First-principles data

According to ωB97M-V//ωB97X-D3(BJ), gaseous HfCl(NH2)2 (name: diamidochlorohafnium) has a Hf 5d share of the orbital emptied by vertical ionization of 58 %, a Hf 6s share of the orbital emptied by vertical ionization of 35 %, a share of the orbital emptied by vertical ionization that lies outside the free atoms' occupied shells of 6 % and a root-mean-square radius of the orbital emptied by vertical ionization of 1.7 Å.

At the ωB97M-V//ωB97X-D3(BJ) level, gaseous Hf(OtBu)3 (name: tris(tert-butoxo)hafnium) shows a Hf 5d share of the orbital emptied by vertical ionization of 53 %, a Hf 6s share of the orbital emptied by vertical ionization of 41 %, a share of the orbital emptied by vertical ionization that lies outside the free atoms' occupied shells of 5 % and a root-mean-square radius of the orbital emptied by vertical ionization of 1.7 Å.

According to ωB97M-V//ωB97X-D3(BJ), gaseous HfCp(NMe2)2 (name: (cyclopentadienyl)bis(dimethylamido)hafnium) has a Hf 5d share of the orbital emptied by vertical ionization of 64 %, a Hf 6s share of the orbital emptied by vertical ionization of 24 %, a C 2p share of the orbital emptied by vertical ionization of 6 %, a share of the orbital emptied by vertical ionization that lies outside the free atoms' occupied shells of 4 % and a root-mean-square radius of the orbital emptied by vertical ionization of 1.8 Å.

According to ωB97M-V//ωB97X-D3(BJ), gaseous HfCpMe2 (name: (cyclopentadienyl)dimethylhafnium) has a Hf 5d share of the orbital emptied by vertical ionization of 68 %, a Hf 6s share of the orbital emptied by vertical ionization of 20 %, a C 2p share of the orbital emptied by vertical ionization of 6 %, a share of the orbital emptied by vertical ionization that lies outside the free atoms' occupied shells of 5 % and a root-mean-square radius of the orbital emptied by vertical ionization of 1.7 Å.

At the ωB97M-V//ωB97X-D3(BJ) level, gaseous HfCl(NH3) (name: amminechlorohafnium) (remark: spin-contaminated) shows a Hf 5d share of the orbital emptied by vertical ionization of 86 %, a Hf 6s share of the orbital emptied by vertical ionization of 6 %, a share of the orbital emptied by vertical ionization that lies outside the free atoms' occupied shells of 8 % and a root-mean-square radius of the orbital emptied by vertical ionization of 1.5 Å.

According to ωB97M-V//ωB97X-D3(BJ), gaseous HfF2Cl (name: chlorodifluorohafnium) has a Hf 5d share of the orbital emptied by vertical ionization of 54 %, a Hf 6s share of the orbital emptied by vertical ionization of 39 %, a share of the orbital emptied by vertical ionization that lies outside the free atoms' occupied shells of 7 % and a root-mean-square radius of the orbital emptied by vertical ionization of 1.6 Å.

According to ωB97M-V//ωB97X-D3(BJ), gaseous HfF2(OH) (name: difluoro(hydroxo)hafnium) has a Hf 5d share of the orbital emptied by vertical ionization of 50 %, a Hf 6s share of the orbital emptied by vertical ionization of 44 %, a share of the orbital emptied by vertical ionization that lies outside the free atoms' occupied shells of 6 % and a root-mean-square radius of the orbital emptied by vertical ionization of 1.6 Å.

At the ωB97M-V//ωB97X-D3(BJ) level, gaseous HfH3 (name: hafnium trihydride) shows a Hf 5d share of the orbital emptied by vertical ionization of 70 %, a Hf 6s share of the orbital emptied by vertical ionization of 22 %, a share of the orbital emptied by vertical ionization that lies outside the free atoms' occupied shells of 8 % and a root-mean-square radius of the orbital emptied by vertical ionization of 1.5 Å.

At the ωB97M-V//ωB97X-D3(BJ) level, gaseous Hf(NEtMe) (name: (ethylmethylamido)hafnium) shows a Hf 5d share of the orbital emptied by vertical ionization of 89 %, a share of the orbital emptied by vertical ionization that lies outside the free atoms' occupied shells of 9 % and a root-mean-square radius of the orbital emptied by vertical ionization of 1.4 Å.

At the ωB97M-V//ωB97X-D3(BJ) level, gaseous Hf(OH) (name: hydroxohafnium) (remark: spin-contaminated) shows a Hf 5d share of the orbital emptied by vertical ionization of 84 %, a Hf 6s share of the orbital emptied by vertical ionization of 7 %, a share of the orbital emptied by vertical ionization that lies outside the free atoms' occupied shells of 9 % and a root-mean-square radius of the orbital emptied by vertical ionization of 1.4 Å.

According to ωB97M-V//ωB97X-D3(BJ), gaseous HfCpMe (name: (cyclopentadienyl)(methyl)hafnium) (remark: spin-contaminated) has a Hf 5d share of the orbital emptied by vertical ionization of 52 %, a Hf 6s share of the orbital emptied by vertical ionization of 42 % and a root-mean-square radius of the orbital emptied by vertical ionization of 1.8 Å.

At the ωB97M-V//ωB97X-D3(BJ) level, gaseous HfCp2(OMe) (name: bis(cyclopentadienyl)(methoxo)hafnium) shows a Hf 5d share of the orbital emptied by vertical ionization of 68 %, a Hf 6s share of the orbital emptied by vertical ionization of 16 %, a C 2p share of the orbital emptied by vertical ionization of 11 % and a root-mean-square radius of the orbital emptied by vertical ionization of 1.8 Å.

According to ωB97M-V//ωB97X-D3(BJ), gaseous Hf(MeCp)2(OMe) (name: methoxobis(methylcyclopentadienyl)hafnium) has a Hf 5d share of the orbital emptied by vertical ionization of 68 %, a Hf 6s share of the orbital emptied by vertical ionization of 16 %, a C 2p share of the orbital emptied by vertical ionization of 12 % and a root-mean-square radius of the orbital emptied by vertical ionization of 1.8 Å.

According to ωB97M-V//ωB97X-D3(BJ), gaseous Hf(SH) (name: (sulfanyl)hafnium) (remark: spin-contaminated) has a Hf 5d share of the orbital emptied by vertical ionization of 77 %, a Hf 6s share of the orbital emptied by vertical ionization of 12 %, a share of the orbital emptied by vertical ionization that lies outside the free atoms' occupied shells of 9 % and a root-mean-square radius of the orbital emptied by vertical ionization of 1.5 Å.